{"compound": "MnRh5Cu2", "space_group": "No. 139", "system": "+1.6% biaxial strain in the (100) plane, other dimensions held", "method": "HSEsol", "total magnetic moment per atom [Bohr magnetons per atom]": 0.40}
{"compound": "Ni3Bi", "space_group": "No. 139", "method": "PBEsol", "enthalpy of formation [eV per atom]": 0.15}
{"compound": "Bi2Ga2Se3Te3", "space_group": "No. 160", "method": "r²SCAN+rVV10", "computed energy band gap [eV]": 0.00}
{"compound": "Mg2LiAlTe4", "space_group": "No. 121", "method": "rSCAN", "hole effective mass mh* harmonically averaged over directions [mₑ]": 0.565}
{"compound": "Co3Cu2Pd2Ni", "space_group": "No. 115", "system": "on the lattice of Co3Pt2Pd2Ni", "method": "r²SCAN", "total magnetic moment per atom [Bohr magnetons per atom]": 0.88}
{"compound": "TiIrSi", "space_group": "Pnma", "system": "at 10 GPa", "method": "r²SCAN", "reflectance (589 nm) [%]": 51.74, "real part of the complex refractive index at 589 nm": 3.642, "extinction coefficient κ (λ = 589 nm)": 2.940, "real part of the complex refractive index at 193 nm": 1.973, "extinction coefficient κ (λ = 193 nm)": 2.182}
{"compound": "Ba3Ag2P4", "space_group": "No. 12", "method": "HISS", "computed energy band gap [eV]": 0.00}
{"compound": "Nb3MnSi2Sn2", "space_group": "No. 187", "method": "r²SCAN", "DOS within ~0.4 eV of EF [states/eV per atom]": 0.419, "spin polarization P close to the Fermi level [%]": -3.80, "highest spin magnetic moment among all atomic sites [μB]": 2.879}
{"compound": "Ba2AuP", "space_group": "No. 160", "method": "PBEsol", "remark": "doubtful", "static relative permittivity": 17.5}
{"compound": "CS2", "space_group": "No. 164", "method": "PET-OMAD-S (machine-learned potential)", "remark": "doubtful: it includes the strain energy of another functional's geometry", "enthalpy of formation [eV per atom]": 1.26}
{"compound": "ScOBr", "space_group": "No. 12", "method": "HSE06+D3(BJ)", "computed lowest direct band-gap energy E_dir [eV]": 4.924}
{"compound": "Ba2PtHgN", "space_group": "P4/mmm", "method": "MACE-MPA-0 (machine-learned potential)", "enthalpy of formation [eV per atom]": -0.48}
{"compound": "Nb3Si5C8", "space_group": "No. 156", "system": "-1.2% uniaxial strain along [1-100]", "method": "r²SCAN", "computed energy band gap [eV]": 0.00}
{"compound": "BaAuSn", "space_group": "No. 187", "method": "LDA", "DOS within ~0.2 eV of EF [states/eV per atom]": 0.468, "mean magnitude of the group velocity on the Fermi surface [10⁵ m/s]": 4.924}
{"compound": "La2Fe2CoPtB4", "space_group": "No. 21", "system": "+0.75% uniaxial strain along [001]", "method": "r²SCAN", "unit-cell edge length a [Å]": 5.247, "cell parameter along the b axis [Å]": 10.19, "unit-cell edge length c [Å]": 5.294, "D_calc [g/cm^3]": 8.058, "average nearest-neighbor distance ⟨dNN⟩ [Å]": 2.205, "shortest B–X distance (X in the first shell) [Å]": 1.939}
{"compound": "Pt2AuTe6", "space_group": "No. 162", "method": "HSE06", "computed energy band gap [eV]": 0.00}
{"compound": "SrCa3Co2Ag2N2", "space_group": "No. 69", "method": "HSE06", "enthalpy of formation [eV per atom]": -0.26}
{"compound": "Mg2Co2Si", "space_group": "No. 127", "method": "PBEsol+SOC", "DOS within ~0.2 eV of EF [states/eV per atom]": 0.696}
{"compound": "2H-TaSe2", "space_group": "P63/mmc", "system": "+2.4% uniaxial strain along [1-100], other dimensions held", "method": "HSE06+D3(BJ)", "computed energy band gap [eV]": 0.00, "expt.": "unstrained TaSe2 (2H, P63/mmc): band gap = 0 eV (a metal, no gap)"}
{"compound": "Pb4SrTe5", "space_group": "No. 166", "system": "+1.6% biaxial strain in the (0001) plane", "method": "PBEsol", "conduction-band effective mass [mₑ]": 0.16}
{"compound": "CsRbOsCl4Br2", "space_group": "No. 119", "method": "PET-OMat-S (machine-learned potential)", "K0 [GPa]": 9}
{"compound": "Pd2PtCd2S8", "space_group": "No. 12", "method": "PBEsol", "enthalpy of formation [eV per atom]": -0.32}
{"compound": "AlB4Sb5", "space_group": "No. 44", "method": "r²SCAN", "enthalpy of formation [eV per atom]": 0.31}
{"compound": "Cu4HfZrSe6", "space_group": "No. 6", "system": "+1.6% uniaxial strain along [010]", "method": "r²SCAN+D3(BJ)", "E_strain [meV per atom]": 1.849, "uniaxial stress σ (positive in tension) [GPa]": 1.784}
{"compound": "hcp Cu", "system": "+3% biaxial strain in the (0001) plane", "method": "SCAN", "DOS within ~0.2 eV of EF [states/eV per atom]": 0.309, "mean magnitude of the group velocity on the Fermi surface [10⁵ m/s]": 9.970}
{"compound": "NbMn2Ga", "space_group": "No. 225", "system": "spins ferromagnetic", "method": "AM05", "remark": "doubtful: it includes the strain energy of another functional's geometry", "enthalpy of formation [eV per atom]": -0.23}
{"compound": "TaNbAsBi", "space_group": "No. 8", "method": "PBEsol", "enthalpy of formation [eV per atom]": -0.15}
{"compound": "AgCu3Sn3", "space_group": "No. 107", "method": "PBEsol", "enthalpy of formation [eV per atom]": 0.07}
{"compound": "OsPd8", "space_group": "I4/mmm", "method": "PBEsol+SOC", "total magnetic moment per atom [Bohr magnetons per atom]": 0.03}
{"compound": "CaAg6Ga2", "space_group": "No. 123", "method": "r²SCAN-L", "cell volume per atom [Å³ per atom]": 19.2}
{"compound": "SnZrBr6", "space_group": "No. 12", "method": "rev-vdW-DF2", "enthalpy of formation [eV per atom]": -1.41}
{"compound": "NiWO4", "space_group": "No. 13", "system": "+2% biaxial strain in the (010) plane", "method": "r²SCAN", "threshold energy for strong absorption (10 per micrometer) [eV]": 3.025, "reflectance (589 nm) [%]": 22.93, "real part of the complex refractive index at 589 nm": 2.836, "extinction coefficient κ (λ = 589 nm)": 0.064, "real part of the complex refractive index at 193 nm": 1.642, "extinction coefficient κ (λ = 193 nm)": 1.199}